Calculated properties

formula, symmetry, functional, remark, B/G, longitudinal wave speed c_L [km/s], sound velocity v_T (shear mode) [km/s], Debye-averaged speed of sound [km/s], Debye temperature T_D [K], κ_min [W/mK]
SnZnTeO₆, P3̄1c, r2SCAN, -, 1.99, 6.90, 3.79, 4.22, 562, 1.6
YCaON, P4/mmm, r2SCAN, -, 1.35, 7.83, 4.78, 5.28, 648, 1.6
triiron boride, Cmcm, r2SCAN, "metallic, and in good metals electrons carry most of the heat", 1.96, 6.93, 3.82, 4.26, 590, 1.8
FeNbO3F, P21/m, r²SCAN+U, -, 2.55, 6.25, 3.17, 3.55, 456, 1.3
Pt₆MnSb, P4/mmm, r2SCAN, "metallic, and in good metals electrons carry most of the heat", 3.30, 4.16, 1.93, 2.17, 258, 0.71
NH₄V₃O₇, P1̄, r²SCAN+U+rVV10, -, 1.91, 6.44, 3.58, 3.98, 557, 1.7
Ag₂YSr₂, P4/mbm, r2SCAN, "metallic, and in good metals electrons carry most of the heat", 2.46, 3.29, 1.69, 1.89, 178, 0.37
InZnYCa, P4mm, r2SCAN, "metallic, and in good metals electrons carry most of the heat", 1.57, 4.21, 2.47, 2.74, 277, 0.59
RhPdSr₂O₆, C2/m, r2SCAN, -, 2.91, 6.04, 2.93, 3.29, 425, 1.2
Au₂La₈Si, C2/m, r2SCAN, "metallic, and in good metals electrons carry most of the heat", 2.27, 2.75, 1.45, 1.62, 154, 0.32
Al₆PtDy₂Si₄, R3̄m, r2SCAN, "metallic, and in good metals electrons carry most of the heat", 1.70, 5.64, 3.24, 3.60, 399, 0.93
YSc2HfP4, P2/m, r2SCAN, "metallic, and in good metals electrons carry most of the heat", 1.42, 6.43, 3.88, 4.29, 475, 1.1
SrSe3, Pc, r²SCAN+rVV10, -, 2.44, 3.33, 1.71, 1.92, 188, 0.41
Sr2CaGa4, Immm, r2SCAN, "metallic, and in good metals electrons carry most of the heat", 1.65, 3.98, 2.30, 2.55, 251, 0.52
CaMgIr2Ga2, P-3m1, r2SCAN, "metallic, and in good metals electrons carry most of the heat", 1.88, 4.14, 2.31, 2.57, 291, 0.70
GaLa₃Se₆, Cmc2₁, r²SCAN+rVV10, -, 2.49, 3.86, 1.97, 2.21, 214, 0.46
RhBiTe, Pmn2₁, r2SCAN, "metallic, and in good metals electrons carry most of the heat", 1.91, 4.12, 2.28, 2.54, 261, 0.57
TiSiS, P4/nmm, r2SCAN, "metallic, and in good metals electrons carry most of the heat", 1.39, 8.18, 4.96, 5.48, 663, 1.7
SnPtMgCa, Amm2, r2SCAN, "metallic, and in good metals electrons carry most of the heat", 1.92, 4.03, 2.23, 2.49, 263, 0.60
ZnAg₄Sr, P6̄m2, r2SCAN, "metallic, and in good metals electrons carry most of the heat", 2.78, 3.66, 1.80, 2.02, 218, 0.53
SnGaAgSe₄, I4̄, r²SCAN+rVV10, -, 2.03, 3.22, 1.75, 1.96, 195, 0.42
bismuth nickel oxide, R3, r²SCAN+U, -, 1.92, 4.72, 2.62, 2.92, 384, 1.1
rubidium dimolybdate, Ama2, r2SCAN, -, 2.05, 3.40, 1.85, 2.06, 235, 0.58
Al₆Mn₆La, Imm2, r2SCAN, "metallic, and in good metals electrons carry most of the heat", 1.13, 5.94, 3.79, 4.16, 488, 1.2